According to DFT (r2SCAN), Co3Si(331) surface (Fm-3m) has a work function of 4.89 eV.
At the DFT (r2SCAN) level, Ti2P3(0001) surface (R-3m) shows a work function of 5.77 eV.
At the DFT (PBEsol) level, Ta6Nb3Hg3N4(0001) surface (P-31m) shows a work function of 4.72 eV.
At the DFT (r2SCAN) level, YNi3P3(107) surface (I4/mmm) (treated as non-magnetic) shows a work function of 4.18 eV.
At the DFT (r2SCAN) level, ZrGeSi(021) surface (Cmcm) shows a work function of 4.76 eV.
At the r2SCAN+rVV10 level, the (041) surface of AcSi (Cmcm) shows a work function of 2.38 eV.
According to DFT (r2SCAN), the (210) surface of Y2Zn (Pnma) has a work function of 3.49 eV.
According to DFT (r2SCAN), the (021) surface of Y3Pd (Pnma) has a work function of 3.23 eV.
According to DFT (r2SCAN), ordered TiGe0.25Si0.75(014) surface (P2_1/m) has a work function of 4.41 eV.
At the r2SCAN+rVV10 level, the (210) surface of Pd9As8 (Fm-3m) shows a work function of 4.93 eV.
According to DFT (r2SCAN), Zr2IrAl3(11-23) surface (R-3m) has a work function of 4.04 eV.
According to DFT (r2SCAN), ε-Fe2N-type V2C(11-22) surface has a work function of 3.83 eV.
According to DFT (r2SCAN), Sc2Hf5Nb3C10(201) surface (P2_1/m) has a work function of 3.88 eV.
According to DFT-LDA, the (10-13) surface of MoBeB (P63/mmc) has a work function of 4.68 eV.
At the r2SCAN+rVV10 level, Zr15Ag2Hg2Sb(10-11) surface (R-3m) shows a work function of 3.90 eV.
At the DFT (PBEsol) level, the (01-12) surface of Y2Pt4GaPb (P-3m1) shows a work function of 3.96 eV.